DFT results

We ran r2SCAN ΔSCF on r2SCAN+rVV10 geometries on an O atom (in C4H12NO3Si; bonded to C and O; accepting an H bond from O) of the adsorbed product of the step O-SiMe2(NMe2)* + O3 → O-SiMe(NMe2)(CH2-OOOH)* (earlier: SiMe2(NMe2)2 binds at O-H and loses NMe2 as HNMe2) on hydroxylated α-cristobalite SiO$_2$(101) (single silanols, 4.9 OH/nm²) (adsorbed at an areal density of 0.61/nm²) (remark: its lab check passed, but had no case like this; the product may have lower forms) and found that its core-level O 1s binding energy (from the vacuum level of the adsorbate-free surface, calibrated to one measured line) is 539.31 eV, its core-level O 1s binding-energy shift (relative to the substrate's own line) is 1.34 eV, its initial-state part of the O 1s shift (relative to the substrate's own line) is 1.90 eV and its final-state (screening) part of the O 1s shift (relative to the substrate's own line) is -0.56 eV.
When a surface O atom (bonded to 2 Al, and to C of the adsorbate; 0.2 Å above the adsorbate-free surface's top heavy atom) beside intact adsorbed CF3COOH on clean (0001) face of Al$_2$O$_3$ in the alpha phase (adsorbed at an areal density of 0.73/nm²) is calculated with PBEsol ΔSCF on r2SCAN+rVV10 geometries (remark: its lab check passed, but had no case like this; at best metastable, as a reacted form is lower; a bond of the surface opens), the core-level O 1s binding energy (from the vacuum level of the adsorbate-free surface, calibrated to one measured line) is 536.97 eV and the core-level O 1s binding-energy shift (relative to the substrate's own line) is 1.50 eV.